Calculated properties

With r2SCAN+rVV10, we obtain for Na2ZnGeBr6 (space group R3) an electric field gradient (EFG) Vzz at zinc nuclei of 13.7 ×10²¹ V/m², an asymmetry parameter η of the Zn EFG tensor of 0.00, a Zn NQCC (absolute value) of 40.3 MHz, a Zn NQR frequency ν_NQR (highest line) of 12.1 MHz, an electric field gradient (EFG) Vzz at germanium nuclei of -3.34 ×10²¹ V/m² and an asymmetry parameter η of the Ge EFG tensor of 0.00.
Calculations on ScTiRu2 (space group P4/mmm) with DFT-r2SCAN yield an electric field gradient (EFG) Vzz at scandium nuclei of 0.70 ×10²¹ V/m², an asymmetry parameter η of the Sc EFG tensor of 0.00, a Sc NQCC (absolute value) of 3.73 MHz, a Sc NQR frequency ν_NQR (highest line) of 0.799 MHz, an electric field gradient (EFG) Vzz at titanium nuclei of -0.67 ×10²¹ V/m² and an asymmetry parameter η of the Ti EFG tensor of 0.00.
With r2SCAN+rVV10, we obtain for GeNbTe4 (space group Cmc21) an electric field gradient (EFG) Vzz at germanium nuclei of -10.3 ×10²¹ V/m², an asymmetry parameter η of the Ge EFG tensor of 0.41, a Ge NQCC (absolute value) of 48.7 MHz, a Ge NQR frequency ν_NQR (highest line) of 8.00 MHz, an electric field gradient (EFG) Vzz at niobium nuclei of -4.22 ×10²¹ V/m² and an asymmetry parameter η of the Nb EFG tensor of 0.19.
Calculations on Ba3MoN4 (space group Pbca) with DFT-r2SCAN yield an electric field gradient (EFG) Vzz at molybdenum nuclei of -3.71 ×10²¹ V/m², an asymmetry parameter η of the Mo EFG tensor of 0.66, a Mo NQCC (absolute value) of 1.97 MHz and a Mo NQR frequency ν_NQR (highest line) of 0.552 MHz.